a-In–Ga–Zn–O with cation ratio In:Ga:Zn = 1:1:4, O atom (bonded to 3 Zn; to 4 Zn without the defect; 3.34 Å from the defect) at an O vacancy with one H 3.4 Å away (charge -1; as H on metal; the missing O was bonded to 1 Ga and 2 Zn; the metals nearest to the vacant site are Zn at 1.6 Å, Zn at 1.7 Å, Zn at 2.1 Å, Zn at 2.2 Å and Zn at 3.3 Å)
functional: LAK on r²SCAN geometries
remark: such values missed their lab check; a learned potential made the glass; it may ionize in a larger cell; metals trap two of the electrons, and in HSE06 such forms are almost never as stable as charge +1; includes a lasting rearrangement of the glass
quadrupole coupling C_Q of ¹⁷O: 3.97 MHz